First-principles data

HSE06+D3(BJ) run on SnGeSe2S2 (space group No. 1) (remark: doubtful: it includes the strain energy of another functional's geometry) finished: mixing energy relative to GeSeS and SnSeS in the Pc structure = 0.589 meV/atom